Computed values

Formula; Space group; Case; Theory; Result
BaLaNiRuO6; No. 82; (1 0 0)-oriented surface, t_film = 8.3 Å; PBEsol; workfunction 4.69 eV
SnGeSSe; No. 59; (1 0 0)-oriented surface, t_film = 4.0 Å; LDA; ionization energy 4.99 eV